First-principles data

Task: estimate the DFT (r2SCAN) result for RuTeSe in Pmn2<sub>1</sub>, #31.
Answer: calculated energy gap 0.7 eV

Task: estimate the DFT (r2SCAN) result for Zn<sub>2</sub>TiGe<sub>2</sub>O<sub>8</sub> in Cmc2<sub>1</sub>, #36.
Answer: shear modulus G 81.3 GPa and Young's modulus (Y) 211 GPa

Task: estimate the r2SCAN+rVV10 result for PbY<sub>2</sub>F<sub>8</sub> in C2/m, #12.
Answer: shear modulus G 28 GPa and Young's modulus (Y) 76 GPa

Q: What does DFT (r2SCAN) give for LuYGe2 in Amm2?
A: The atomic volume is 22 Å3/atom.